{"compound": "SnZnO2", "space_group": "Pm", "system": "(010) surface plane, slab thickness = 11.9 Å", "method": "r2SCAN", "E_surf [J/m²]": 0.7}
{"compound": "Ni5Ga2Sb", "space_group": "I4/mmm", "system": "(100) surface, 5.6 Å film", "method": "r²SCAN+rVV10", "E_surf [J/m²]": 1.8}
{"compound": "Zr3Ta3Al2C4", "space_group": "P3m1", "method": "HSE12", "near-Fermi-level density of states (DOS, window half-width ≈ 0.4 eV) [states/eV per atom]": 0.249}
{"compound": "RhPtCuAl", "space_group": "F-43m", "system": "Ag_Cu, 1/8 substitution", "method": "r2SCAN", "near-Fermi-level density of states (DOS, window half-width ≈ 0.4 eV) [states/eV per atom]": 0.392}
{"compound": "Sr3CaAl8", "space_group": "Cm", "system": "La substituting for Sr (next to 12 Al, 1 Ca and 3 Sr), 1 in 9", "method": "r2SCAN", "near-Fermi-level density of states (DOS, window half-width ≈ 0.4 eV) [states/eV per atom]": 0.467}
{"compound": "Ba2Mg3AlGe4", "space_group": "P-4m2", "method": "r2SCAN", "near-Fermi-level density of states (DOS, window half-width ≈ 0.4 eV) [states/eV per atom]": 0.176}
{"compound": "Zr2GaC", "space_group": "R-3m", "method": "PBEsol", "formation enthalpy [eV/atom]": -0.8}
{"compound": "TiTaNbIr", "space_group": "F-43m", "method": "HSE06", "remark": "doubtful: it includes the strain energy of another functional's geometry", "formation enthalpy [eV/atom]": -0.6}
{"compound": "LaAuAs", "space_group": "P6_3/mmc", "system": "(11-20) surface plane, slab thickness = 6.6 Å", "method": "HSE06", "workfunction [eV]": 3.5}
{"compound": "Li2EuGeS4", "space_group": "I-42m", "system": "(100) surface plane, slab thickness = 9.7 Å", "method": "HISS", "largest single-site spin moment (m_max) [μ_B]": 6.941}
{"compound": "tetragonal silver cadmium iodide", "space_group": "I-42m", "system": "neutral V_I, 35-atom host supercell", "method": "r2SCAN", "average outward displacement of the defect's nearest neighbors [Å]": 1.306, "maximum atomic displacement in the host lattice [Å]": 1.893}
{"compound": "Ba2MgS2I2", "space_group": "I4/mmm", "system": "(100) surface plane, slab thickness = 12.4 Å", "method": "TM", "calculated energy band gap [eV]": 2.0}
{"compound": "Rb2MoO2S2", "space_group": "C2/c", "method": "PET-OMAD-S (machine-learned potential)", "average volume per atom [Å3/atom]": 25}
{"compound": "CdZn2STe2", "space_group": "C222", "system": "neutral Te_Cd, 24 atoms per supercell, pure elements as reference", "method": "r2SCAN", "defect formation enthalpy ΔH_f [eV]": 2.3}
{"compound": "Ca2ScSbO6", "space_group": "P2_1/c", "system": "(010) surface plane, slab thickness = 5.6 Å", "method": "PBEsol", "calculated minimum direct band gap [eV]": 2.579}
{"compound": "Ti2AgAl3", "space_group": "P3m1", "system": "(11-20) surface plane, slab thickness = 4.4 Å", "method": "EAM (force field)", "E_surf [J/m²]": 1.2}